First-principles data

decomposition of surface-bound CH2CH to surface-bound C2H2 and hydrogen adatom on Mo(321) / harmonic transition-state theory on optB88-vdW//rev-vdW-DF2 (remark: the same calculation in rev-vdW-DF2 missed its lab check on barriers) / log10 of the forward rate constant in s⁻¹ at 200 °C: 11.2 / log10 of the forward rate constant in s⁻¹ at 300 °C: 11.6 / log10 of the forward rate constant in s⁻¹ at 400 °C: 11.9 / log10(k_rev/s⁻¹) at 300 °C, per site at unit coverages: 2.3
*CH3C(N)CH2O + *O → *CH3C(N)CHO + *OH on Cu(111) / harmonic transition-state theory on optB88-vdW//rev-vdW-DF2 (remark: the same calculation in rev-vdW-DF2 missed its lab check on barriers) / log10 of the forward rate constant in site⁻¹ s⁻¹ at 200 °C and unit coverages: 5.7 / log10 of the forward rate constant in site⁻¹ s⁻¹ at 300 °C and unit coverages: 6.9 / log10 of the forward rate constant in site⁻¹ s⁻¹ at 400 °C and unit coverages: 7.7 / log10(k_rev/s⁻¹) at 300 °C, per site at unit coverages: 2.9